Calculated properties

## fluorine-containing Σ = 13 (510)[001] symmetrical tilt boundary in body-centred cubic Mo, solute coverage 1.32 atoms/nm²
DFT-r2SCAN results
remark: this method missed its lab check
strongest-binding-site segregation energy, relative to the most stable site in bulk Mo (negative if bound): -2.95 eV